Calculated properties

Within DFT (r2SCAN), palladium selenide (PdSe2) (#15) (calculated at 600 K) is found to have a lattice thermal conductivity along the a axis of 4.0 W/mK, a κ_L along b of 2.3 W/mK and a c-axis lattice thermal conductivity of 5.2 W/mK.
Within r²SCAN + spin-orbit coupling, electron transport in BiPdSbO6 (#149) (remark: The undoped crystal's own electrons and holes change the coefficient by 10 μV/K or more up to 10¹⁸ per cm³ at 900 K, and the second set's often at heavier doping and lower temperature too. Those values hang on the gap, and on giving electrons and holes the same relaxation time. r2SCAN usually makes a gap too narrow. HSE06 gives these bands a gap of 1.62 eV) is found to have a thermopower S with 1e+18 carriers/cm³ at 900 K of -477 μV K⁻¹, a thermopower S with 1e+19 carriers/cm³ at 900 K of -381 μV K⁻¹, a thermopower S with 1e+20 carriers/cm³ at 900 K of -202 μV K⁻¹ and a thermopower S with 1e+21 carriers/cm³ at 900 K of -101 μV K⁻¹.
barium platinum arsenide (BaPt4As6) (#15) was studied in DFT (r2SCAN), where its avg. on-site spring constant k of Ba equals 79 N/m, its avg. on-site spring constant k of Pt equals 208 N/m and its avg. on-site spring constant k of As equals 206 N/m.
Within r²SCAN+U+rVV10, V3As2O9 (P4bm) is found to have a V RMS displacement per axis at 0 K of 0.039 angstrom, an As RMS displacement per axis at 0 K of 0.038 angstrom and an O RMS displacement per axis at 0 K of 0.059 angstrom.
Within r²SCAN + spin-orbit coupling, positive charge carriers (holes) in magnesium nitride (Mg3N2) (#167) is found to have a thermopower S with 1e+18 carriers/cm³ at 900 K of 825 μV K⁻¹, a thermopower S with 1e+19 carriers/cm³ at 900 K of 627 μV K⁻¹, a thermopower S with 1e+20 carriers/cm³ at 900 K of 430 μV K⁻¹ and a thermopower S with 1e+21 carriers/cm³ at 900 K of 245 μV K⁻¹.
ScAlCO (#166) was studied in DFT (r2SCAN), where its scandium phonon band centre equals 257 cm⁻¹, its aluminum phonon band centre equals 394 cm⁻¹, its carbon phonon band centre equals 583 cm⁻¹ and its oxygen phonon band centre equals 446 cm⁻¹.
Within r²SCAN+rVV10 and r²SCAN, OsO3F2 (#14) is found to have a frequency ω of the strongest infrared-active mode of 993 cm⁻¹, an integrated intensity of the strongest infrared absorption band of 321 km/mol, a total infrared absorption intensity of 1491 km/mol and a wavenumber of the highest-lying longitudinal polar phonon of 1035 cm⁻¹.
Within DFT (r2SCAN), YbMgNiH4 (P213) is found to have a heat of formation of -0.46 eV atom⁻¹.